DFT results

CuPt-ordered GaP₀.₅As₀.₅, sulfur on the arsenic site (S_{As}), 1 of 7 replaced / PBEsol (remark: doubtful) / substitution energy 0.28 eV
Mg₃BN₃ (space group P6₃/mmc), silicon on the boron site (Si_{B}), 1 of 8 replaced / PBE / substitution energy 2.68 eV
chalcopyrite Ga₀.₅Al₀.₅P, zinc on the aluminum site (Zn_{Al}), 1 of 8 replaced / r²SCAN (remark: doubtful: it includes the strain energy of another functional's geometry) / substitution energy 1.62 eV
cubic Laves phase SrPd₂ (space group Fd-3m), cobalt on the palladium site (Co_{Pd}), 1 of 16 replaced / PBEsol / substitution energy 1.72 eV
ordered LiTa₀.₅Nb₀.₅O₃ (space group R3), manganese on the lithium site (Mn_{Li}) (site 1 of 2), 1 of 8 replaced / PBEsol / substitution energy 3.05 eV
VSiC2 (space group P3m1), Ga substituting for Si, 1 in 9 / LDA (remark: doubtful: it includes the strain energy of another functional's geometry) / substitution energy 1.30 eV
wurtzite AlAs (space group P63mc), Te substituting for As, 1 in 24 / r²SCAN (remark: doubtful) / substitution energy 1.64 eV
ordered Al₀.₂₅Sc₀.₅In₀.₂₅N (space group I4/mmm), silicon on the nitrogen site (Si_{N}) (next to 1 Al, 1 In and 4 Sc), 1 of 16 replaced / PBEsol / substitution energy 6.93 eV
HgZn₅S₃Se₃ (space group P3m1), phosphorus on the sulfur site (P_{S}) (next to 3 Hg and 1 Zn), 1 of 9 replaced / PET-OMat-S (machine-learned potential) / substitution energy 1.29 eV
melilite-type Ba₂ZnGe₂O₇, aluminum on the germanium site (Al_{Ge}), 1 of 4 replaced / PBEsol / substitution energy -0.63 eV
ordered In₀.₅Ga₀.₂₅Al₀.₂₅As₀.₅P₀.₅ (space group P1), lead on the indium site (Pb_{In}) (site 1 of 4), 1 of 8 replaced / PBE (remark: doubtful: it includes the strain energy of another functional's geometry) / substitution energy 1.36 eV
ordered Ge₀.₅Si₂.₅N₄ (space group I-4), carbon on the nitrogen site (C_{N}) (next to 1 Ge and 2 Si), 1 of 16 replaced / MACE-MPA-0 (machine-learned potential) / substitution energy 2.34 eV
CoAg₃Al₆ (space group P3m1), lead on the aluminum site (Pb_{Al}) (next to 1 Co), 1 of 18 replaced / PET-OMat-S (machine-learned potential) / substitution energy 1.25 eV
Zn₃Si₂GeN₆ (space group P31m), gallium on the silicon site (Ga_{Si}), 1 of 6 replaced / PBE / substitution energy 1.10 eV
Bi2Sb2STe5 (space group Cm), Ge substituting for Sb (site 1 of 2), 1 in 6 / revPBE+D3(BJ) (remark: doubtful: it includes the strain energy of another functional's geometry) / substitution energy 0.19 eV
ordered AlAs₀.₅Sb₀.₅ (space group P-4m2), sulfur on the arsenic site (S_{As}), 1 of 8 replaced / PBEsol+D3(BJ) (remark: doubtful: it includes the strain energy of another functional's geometry) / substitution energy -0.10 eV
Ga3AsSb2 (space group P3m1), Cd substituting for Ga (next to 1 As and 3 Sb), 1 in 12 / PET-OMAD-S (machine-learned potential) / substitution energy 0.81 eV
SiC (space group P3m1), phosphorus on the carbon site (P_{C}) (site 5 of 5), 1 of 20 replaced / PBEsol (remark: doubtful: it includes the strain energy of another functional's geometry) / substitution energy 2.56 eV
ordered W₀.₅Mo₀.₅S₁.₅Se₀.₅ (space group P3m1), rhenium on the molybdenum site (Re_{Mo}), 1 of 4 replaced / r²SCAN (remark: doubtful: it includes the strain energy of another functional's geometry) / substitution energy 1.99 eV
LiAuSn₂ (space group P-3m1), cadmium on the lithium site (Cd_{Li}), 1 of 9 replaced / AM05 (remark: doubtful: it includes the strain energy of another functional's geometry) / substitution energy 0.71 eV
beta-MoGe2 (space group I4/mmm), Ti substituting for Mo, under +1% of biaxial strain in the (001) plane, 1 in 9 / PBE (remark: doubtful: it includes the strain energy of another functional's geometry) / substitution energy -0.56 eV
PbSiC₂ (space group P3m1), aluminum on the silicon site (Al_{Si}) (site 3 of 3), 1 of 12 replaced / PBEsol / substitution energy 0.04 eV
ordered InP₀.₅Sb₀.₅ (space group R3m), tin on the antimony site (Sn_{Sb}), 1 of 7 replaced / PBE (remark: doubtful: it includes the strain energy of another functional's geometry) / substitution energy 0.71 eV
Ta₂NbP₃ (space group C2), tungsten on the tantalum site (W_{Ta}) (site 1 of 2), 1 of 10 replaced / r²SCAN / substitution energy 0.98 eV